DFT results

crystal  space group  case  theory  remark  result
CoNi₂Se₄  C2/m, No. 12  -  hybrid DFT (HSE06)  -  electronic density of states near the Fermi level (within about 0.2 eV) 0.420 states/eV per atom
CdInAsS  R3m, No. 160  (112̄0) surface plane, t_film = 8.5 Å  r2SCAN+SOC  -  ionisation energy 5.64 eV
ZnAl2O4 spinel  Fd-3m  Pd substituting for Al, 1 in 8  DFT (LDA)  doubtful: it includes the strain energy of another functional's geometry  ΔE_sub 7.78 eV
HfTaAl₄  F4̄3m, No. 216  neutral Al-on-Ta antisite defect (Al_Ta), simulation box of 24 atoms  DFT-PBEsol  -  electronic density of states near the Fermi level (within about 0.4 eV) 0.461 states/eV per atom
URu₂Si₂  I4/mmm, No. 139  (100) surface plane, t_film = 4.1 Å  DFT (r2SCAN)  not the ground state; doubtful: this method may have relaxed the cell to another structure than the given one  net spin moment 0.14 μB per atom
Y₄CuZn₂Ga  R3̄m, No. 166  (112̄0) surface plane, t_film = 9.9 Å  HSE03  -  calculated electronic band gap 0.00 eV
ScPtGe  Pnma, No. 62  (001) surface plane, t_film = 14.8 Å  DFT (r2SCAN)  doubtful  electronic density of states near the Fermi level (within about 0.2 eV) 0.457 states/eV per atom
Co₂PtNi₃Al₆  -  slab cut parallel to the (100) plane, approximately 12 Å in thickness, {102}-oriented with respect to the parent tetragonal axes  HSE12  -  electronic density of states near the Fermi level (within about 0.2 eV) 0.200 states/eV per atom; electron spin polarization in an energy window around EF 19.25 %; maximum site-projected spin moment 1.698 Bohr magnetons
FeNb₂O₆  C2/m, No. 12  (001) surface plane, t_film = 11.9 Å  r2SCAN+rVV10  -  E_surf 1.27 J/m2
IrGeP  Pmn2₁, No. 31  (010) surface plane, t_film = 10.8 Å  HISS  -  E_surf 2.58 J/m2
NaP  P212121  (001) surface, 10.0 Å film  MACE-MPA-0 (machine-learned potential)  -  E_surf 0.37 J/m2
Sr₃Au₂Rh₂Ge₄  C2/m, No. 12  Ag atom occupying a Rh lattice site (Ag_Rh), substituted fraction x = 1/6  PET-OMat-S (machine-learned potential)  -  ΔE_sub 1.51 eV
InSe2  C2/m  sheet, 3 layers  HSE03  -  calculated electronic band gap 0.87 eV
SrMgO2  P3121  -  rigid-ion Morse (force field)  -  C44 20.72 GPa; maximum phonon frequency at Γ (simulation cell) 665.0 cm^-1; Poisson's ratio νH in the Hill approximation 0.377; isotropic aggregate VP 5.298 km/s; transverse acoustic velocity vT in polycrystalline form 2.357 km/s; elastic Debye temperature θD 315.8 K
Ti₂Ag₃  P4/nmm, No. 129  (110) surface plane, t_film = 9.4 Å  DFT-PBEsol  -  E_vac − EF 4.47 eV
Be₆Cd₂Zn₄Te₁₁Br  Cm, No. 8  short dopant–dopant distance  DFT (r2SCAN)  -  shortest Br···Br pair distance d_min 3.803 Å
IrNi₃Se₈  P3̄m1, No. 164  2D sheet, 1 ML  HSE06+D3(BJ)  -  E_vac − EF 5.67 eV
ordered InTe₀.₅Se₀.₂₅S₀.₂₅  R3m, No. 160  Sb atom occupying a Te lattice site (Sb_Te) (site 1 of 2), substituted fraction x = 1/8  r2SCAN+rVV10  -  calculated largest gap near EF 0.497 eV; calculated gap between the highest occupied and lowest unoccupied levels 0.000 eV
CaGe₂  P3̄m1, No. 164  Y atom occupying a Ca lattice site (Y_Ca) (7-fold site), substituted fraction x = 1/12  DFT-PBEsol  -  ΔE_sub 0.10 eV
Rb3KZn2Pb2  Pm  -  DFT (r2SCAN)  -  enthalpy of formation -0.21 eV/atom
SrAu2SnSeS3  P1  -  DFT (r2SCAN)  -  calculated electronic band gap 1.43 eV
ordered Y₃Ta₀.₅Nb₀.₅O₇  C2/m, No. 12  neutral O vacancy defect (Vac_O) (site 4 of 5), simulation box of 44 atoms  hybrid DFT (HSE06)  -  average outward relaxation of the first-neighbor shell around the defect 0.096 Å; maximum host-atom displacement 0.191 Å
MgZr₂N  R3m, No. 160  neutral interstitial O (Oᵢ), simulation box of 28 atoms  DFT-PBEsol  -  electronic density of states near the Fermi level (within about 0.4 eV) 0.589 states/eV per atom
HfTa₂Pt₂S₁₀  P1̄, No. 2  Cl atom occupying a S lattice site (Cl_S) (next to 1 Hf and 2 Ta), substituted fraction x = 1/20  HSE06+D3(BJ)  doubtful: the cell isn't fully relaxed  ΔE_sub -0.44 eV
CaMgTe2Mo2O12  P-4  -  DD-r2SCANH  -  onset energy of strong light absorption (abs. coeff. 10/μm) 5.013 eV; reflectivity at 589 nm 12.27 %; refractive index n (λ = 589 nm) 2.078; imaginary refractive index (589 nm) 0.000; refractive index n (λ = 193 nm) 2.452; imaginary refractive index (193 nm) 0.713
La₂CrNiO₆  R3̄, No. 148  -  TASK  -  electronic density of states near the Fermi level (within about 0.4 eV) 0.548 states/eV per atom; electron spin polarization in an energy window around EF 51.24 %; maximum site-projected spin moment 2.492 Bohr magnetons
MgHfSb  P4/nmm, No. 129  (001) surface plane, t_film = 14.7 Å  DFT (r2SCAN)  -  E_surf 0.60 J/m2
Nb3Ir  Pm-3n  -  DFT (r2SCAN)  -  electronic density of states near the Fermi level (within about 0.4 eV) 0.699 states/eV per atom
W₇Ni₆  R3̄m, No. 166  -  hybrid DFT (HSE06)  doubtful: it includes the strain energy of another functional's geometry  enthalpy of formation 0.16 eV/atom
Hg₃SeTe₂  Imm2, No. 44  -  vdW-DF2  -  calculated electronic band gap 0.00 eV
YZr₄N₄  I4/m, No. 87  (001) surface plane, t_film = 6.8 Å  DFT-PBEsol  -  E_surf 1.57 J/m2
CdAc₂O₄  Fmmm, No. 69  -  DFT-PBEsol  doubtful: it relaxed to a cell whose proportions differ from the given one's by over 8%  volume 16.5 Å^3/atom